formula  space group  method  remark  magnetic moment per atom [μB/atom]
Cs2K2Au  P4/mmm, no. 123  r²SCAN+rVV10  the magnetic order is undecided  0.05
Ca2Ni7P4  Pmn21, no. 31  r²SCAN+rVV10  -  0.00
Hf3GeN  Cmcm, no. 63  DFT (r2SCAN)  -  0.00
Sm4NiCd  F-43m  DFT (r2SCAN)  4f moments left out  0.00